## At2 Pb1, sheet, bilayer, 180° twist, At on top of At
r2SCAN+rVV10+SOC results
IP: 5.23 eV